Simulation summary

## sphalerite (ZnS), complex formed by a Zn vacancy and Al substituting for Zn, charge -1, Cs symmetry
r²SCAN results
remark: the defect has a further local mode, which wasn't calculated
mean Al–S distance over 4 neighbors of the defect Al atom in a 64-site cell with one k-point: 2.274 Å
total magnetic moment (spin contribution): 0 μB